Computed values

rocksalt europium(II) oxide (110), 8.8 Å thick film by PBEsol (remark: doubtful) → density of states within about 0.2 eV of the Fermi level 0.849 states/eV per atom, spin polarisation near the Fermi level 92.68 %